[r2SCAN meta-GGA] hexagonal Bi2ZnY6 (space group P-62m): bulk elastic modulus = 57 GPa
[r2SCAN+D4] Tb2CBr2 (space group R-3m): bulk elastic modulus = 36 GPa